First-principles data

r²SCAN + transition-state theory run on interstitial hydrogen in amorphous indium gallium zinc oxide (In:Ga:Zn = 1:3:2), model 6 (168 atoms/cell) (remark: a learned potential made the glass; the activation energy is too high, to judge by measurements) finished: activation energy of the defect's diffusivity (charge +1, 100 to 400 °C) = 1.16 eV, log10 of the diffusivity's Arrhenius prefactor in cm²/s (charge +1, 100 to 400 °C) = -0.5
r²SCAN + transition-state theory run on oxygen vacancy (V_O) in amorphous indium gallium zinc oxide with In:Ga:Zn = 1:4:1, model 5 (174 atoms/cell) (remark: a learned potential made the glass; not checked against measurements) finished: activation energy of the defect's diffusivity (charge +2, 100 to 400 °C) = 1.26 eV, log10 of the diffusivity's Arrhenius prefactor in cm²/s (charge +2, 100 to 400 °C) = -2.1
HSE06 (relaxed in HSE06) + transition-state theory with r²SCAN prefactors run on interstitial hydrogen in amorphous indium gallium zinc oxide (In:Ga:Zn = 3:1:1), model 3 (168 atoms/cell) (remark: a learned potential made the glass; the activation energy is too high, to judge by measurements; corrected for the glass's own relaxation) finished: activation energy of the defect's diffusivity (charge +1, 100 to 400 °C) = 1.19 eV, log10 of the diffusivity's Arrhenius prefactor in cm²/s (charge +1, 100 to 400 °C) = -1.2
HSE06 (relaxed in HSE06) + transition-state theory with r²SCAN prefactors run on interstitial hydrogen in amorphous indium gallium zinc oxide (In:Ga:Zn = 4:2:3), model 5 (168 atoms/cell) (remark: a learned potential made the glass; the activation energy is too high, to judge by measurements; the highest saddle's energy is only estimated) finished: activation energy of the defect's diffusivity (charge +1, 100 to 400 °C) = 1.49 eV, log10 of the diffusivity's Arrhenius prefactor in cm²/s (charge +1, 100 to 400 °C) = -0.1
HSE06 (relaxed in HSE06) + transition-state theory with r²SCAN prefactors run on an O vacancy in amorphous Ga-Zn oxide (Ga:Zn = 2:1), 168-atom sample no. 6 (remark: a learned potential made the glass; not checked against measurements) finished: activation energy of the defect's diffusivity (charge +2, 100 to 400 °C) = 1.13 eV, log10 of the diffusivity's Arrhenius prefactor in cm²/s (charge +2, 100 to 400 °C) = -1.7
HSE06 + transition-state theory with r²SCAN prefactors run on oxygen vacancy (V_O) in amorphous indium gallium oxide with In:Ga = 1:2, model 4 (180 atoms/cell) (remark: a learned potential made the glass; not checked against measurements; corrected for the glass's own relaxation) finished: activation energy of the defect's diffusivity (charge +2, 100 to 400 °C) = 1.21 eV, log10 of the diffusivity's Arrhenius prefactor in cm²/s (charge +2, 100 to 400 °C) = -1.6
DD-PBE0 + transition-state theory with r²SCAN prefactors run on an O vacancy in amorphous InGaZnO4 (cooled at 270 K/ps), 168-atom sample no. 6 (remark: a learned potential made the glass; not checked against measurements) finished: activation energy of the defect's diffusivity (charge +2, 100 to 400 °C) = 1.31 eV, log10 of the diffusivity's Arrhenius prefactor in cm²/s (charge +2, 100 to 400 °C) = -1.2
HSE06 (relaxed in HSE06) + transition-state theory with r²SCAN prefactors run on interstitial hydrogen in amorphous indium gallium zinc oxide (In:Ga:Zn = 1:1:2), model 7 (162 atoms/cell) (remark: a learned potential made the glass; the activation energy is too high, to judge by measurements; corrected for the glass's own relaxation) finished: activation energy of the defect's diffusivity (charge +1, 100 to 400 °C) = 1.29 eV, log10 of the diffusivity's Arrhenius prefactor in cm²/s (charge +1, 100 to 400 °C) = -0.9
HSE06 + transition-state theory with r²SCAN prefactors run on oxygen vacancy (V_O) in amorphous indium gallium zinc oxide with In:Ga:Zn = 2:1:2, model 7 (161 atoms/cell) (remark: a learned potential made the glass; not checked against measurements; the highest saddle's energy is only estimated) finished: activation energy of the defect's diffusivity (charge +2, 100 to 400 °C) = 1.35 eV, log10 of the diffusivity's Arrhenius prefactor in cm²/s (charge +2, 100 to 400 °C) = -0.8
HSE06 (relaxed in HSE06) + transition-state theory with r²SCAN prefactors run on oxygen vacancy (V_O) in amorphous indium gallium zinc oxide with In:Ga:Zn = 4:1:1, model 6 (174 atoms/cell) (remark: a learned potential made the glass; not checked against measurements; the highest saddle's energy is only estimated) finished: activation energy of the defect's diffusivity (charge +2, 100 to 400 °C) = 0.92 eV, log10 of the diffusivity's Arrhenius prefactor in cm²/s (charge +2, 100 to 400 °C) = -1.5
HSE06 + transition-state theory with r²SCAN prefactors run on oxygen vacancy (V_O) in amorphous indium gallium zinc oxide with In:Ga:Zn = 2:1:1, model 1 (171 atoms/cell) (remark: a learned potential made the glass; not checked against measurements; corrected for the glass's own relaxation) finished: activation energy of the defect's diffusivity (charge +2, 100 to 400 °C) = 1.45 eV, log10 of the diffusivity's Arrhenius prefactor in cm²/s (charge +2, 100 to 400 °C) = -0.5
DD-PBE0 + transition-state theory with r²SCAN prefactors run on an O vacancy in amorphous In-Zn oxide (In:Zn = 1:3), 153-atom sample no. 7 (remark: a learned potential made the glass; not checked against measurements; corrected for the glass's own relaxation) finished: activation energy of the defect's diffusivity (charge +2, 100 to 400 °C) = 1.23 eV, log10 of the diffusivity's Arrhenius prefactor in cm²/s (charge +2, 100 to 400 °C) = -1.9
HISS + transition-state theory with r²SCAN prefactors run on oxygen vacancy (V_O) in amorphous indium gallium oxide with In:Ga = 1:1, model 3 (180 atoms/cell) (remark: a learned potential made the glass; not checked against measurements; the highest saddle's energy is only estimated; corrected for the glass's own relaxation) finished: activation energy of the defect's diffusivity (charge +2, 100 to 400 °C) = 1.72 eV, log10 of the diffusivity's Arrhenius prefactor in cm²/s (charge +2, 100 to 400 °C) = -1.2
r²SCAN + transition-state theory run on H interstitial in amorphous In-Zn-O (In:Zn = 1:2), model 4 (156 atoms/cell) (remark: a learned potential made the glass; the activation energy is too high, to judge by measurements) finished: activation energy of the defect's diffusivity (charge +1, 100 to 400 °C) = 1.11 eV, log10 of the diffusivity's Arrhenius prefactor in cm²/s (charge +1, 100 to 400 °C) = -1.6
HSE06 + transition-state theory with r²SCAN prefactors run on oxygen vacancy (V_O) in amorphous indium gallium oxide with In:Ga = 1:5, mean over samples (remark: a learned potential made the glass; not checked against measurements) finished: activation energy of the defect's diffusivity (charge +2, 100 to 400 °C) = 1.53 eV
DD-PBE0 + transition-state theory with r²SCAN prefactors run on H interstitial in amorphous In-Ga-O (In:Ga = 3:1), model 1 (180 atoms/cell) (remark: a learned potential made the glass; the activation energy is too high, to judge by measurements) finished: activation energy of the defect's diffusivity (charge +1, 100 to 400 °C) = 1.23 eV, log10 of the diffusivity's Arrhenius prefactor in cm²/s (charge +1, 100 to 400 °C) = -1.4
HSE06 (relaxed in HSE06) + transition-state theory with r²SCAN prefactors run on oxygen vacancy (V_O) in amorphous indium zinc oxide with In:Zn = 5:1, model 7 (174 atoms/cell) (remark: a learned potential made the glass; not checked against measurements; the highest saddle's energy is only estimated; corrected for the glass's own relaxation) finished: activation energy of the defect's diffusivity (charge +2, 100 to 400 °C) = 0.92 eV, log10 of the diffusivity's Arrhenius prefactor in cm²/s (charge +2, 100 to 400 °C) = -1.2
HSE06 (relaxed in HSE06) + transition-state theory with r²SCAN prefactors run on interstitial hydrogen in amorphous indium gallium zinc oxide (In:Ga:Zn = 3:1:2), model 1 (168 atoms/cell) (remark: a learned potential made the glass; the activation energy is too high, to judge by measurements) finished: activation energy of the defect's diffusivity (charge +1, 100 to 400 °C) = 0.93 eV, log10 of the diffusivity's Arrhenius prefactor in cm²/s (charge +1, 100 to 400 °C) = -2.5
HSE06 + transition-state theory with r²SCAN prefactors run on H interstitial in amorphous In-Zn-O (In:Zn = 1:1), model 2 (162 atoms/cell) (remark: a learned potential made the glass; the activation energy is too high, to judge by measurements) finished: activation energy of the defect's diffusivity (charge +1, 100 to 400 °C) = 1.10 eV, log10 of the diffusivity's Arrhenius prefactor in cm²/s (charge +1, 100 to 400 °C) = -2.2
r²SCAN + transition-state theory run on an O vacancy in amorphous In-Ga-Zn oxide (In:Ga:Zn = 1:2:1), 171-atom sample no. 3 (remark: a learned potential made the glass; not checked against measurements; corrected for the glass's own relaxation) finished: activation energy of the defect's diffusivity (charge +2, 100 to 400 °C) = 1.53 eV, log10 of the diffusivity's Arrhenius prefactor in cm²/s (charge +2, 100 to 400 °C) = -1.2
HISS + transition-state theory with r²SCAN prefactors run on oxygen vacancy (V_O) in amorphous indium gallium zinc oxide with In:Ga:Zn = 5:1:6, model 4 (162 atoms/cell) (remark: a learned potential made the glass; not checked against measurements) finished: activation energy of the defect's diffusivity (charge +2, 100 to 400 °C) = 1.27 eV, log10 of the diffusivity's Arrhenius prefactor in cm²/s (charge +2, 100 to 400 °C) = -1.7
HISS + transition-state theory with r²SCAN prefactors run on hydrogen interstitial in a-In2O3, model 3 (180 atoms/cell) (remark: a learned potential made the glass; the activation energy is too high, to judge by measurements; the highest saddle's energy is only estimated) finished: activation energy of the defect's diffusivity (charge +1, 100 to 400 °C) = 1.37 eV, log10 of the diffusivity's Arrhenius prefactor in cm²/s (charge +1, 100 to 400 °C) = -1.0
r²SCAN + transition-state theory run on interstitial hydrogen in amorphous indium gallium zinc oxide (In:Ga:Zn = 1:3:6), model 7 (154 atoms/cell) (remark: a learned potential made the glass; the activation energy is too high, to judge by measurements) finished: activation energy of the defect's diffusivity (charge +1, 100 to 400 °C) = 1.11 eV, log10 of the diffusivity's Arrhenius prefactor in cm²/s (charge +1, 100 to 400 °C) = -1.3
DD-PBE0 + transition-state theory with r²SCAN prefactors run on an O vacancy in amorphous Ga-Zn oxide (Ga:Zn = 5:1), 174-atom sample no. 7 (remark: a learned potential made the glass; not checked against measurements; the highest saddle's energy is only estimated) finished: activation energy of the defect's diffusivity (charge +2, 100 to 400 °C) = 1.29 eV, log10 of the diffusivity's Arrhenius prefactor in cm²/s (charge +2, 100 to 400 °C) = -2.3